Calculated properties

* CaLa₃Y₃Se₈ (R3̄m): r2SCAN+rVV10 average partial charge on calcium by Bader partitioning 1.45 e, average partial charge on lanthanum by Bader partitioning 1.60 e, average partial charge on yttrium by Bader partitioning 1.82 e, average partial charge on selenium by Bader partitioning -1.46 e
* CaLa2Ru (R3m): r²SCAN average partial charge on calcium by Bader partitioning 0.13 e, average partial charge on lanthanum by Bader partitioning 0.82 e, average partial charge on ruthenium by Bader partitioning -1.77 e